How well do first-principles methods describe monoclinic Fe4Al13?

### Density
| source | value | notes |
|---|---|---|
| r2SCAN | 3.98 g/cm³ | calculated |
| lab | 3.8415 g/cm³ | monoclinic, single crystal, X-ray |
| lab | 3.847 g/cm³ | monoclinic, single crystal |